Calculated properties

Calculations on Mg on Si's site in 4H-SiC [P63mc] (4H polytype, charge 0, C3v symmetry, local vibrational mode: the highest of 3, mostly of atoms other than the defect's Mg, in a phonon gap) with r2SCAN meta-GGA (remark: its lab check passed, but had no case like this) yield an isotope shift of the harmonic wavenumber (²⁶Mg in place of ²⁴Mg at the defect's Mg) of -1.5 cm-1 and an isotope shift of the harmonic wavenumber (¹³C in place of ¹²C at a C 2.06 Å from the defect's Mg) of -17.1 cm-1.